Calculated properties

- monoclinic AlGeO$_{3}$ in C2/m: G₀W₀@r2SCAN, with spin-orbit coupling where it matters, averaged at 300 K, over all directions direction-averaged hole mass from G0W0 1.44 mₑ
- orthorhombic Nb$_{2}$PbO$_{6}$ in Pbcn, start: r²SCAN, carriers: holes: G₀W₀@r2SCAN, with spin-orbit coupling where it matters, averaged at 300 K, over all directions direction-averaged hole mass from G0W0 1.72 mₑ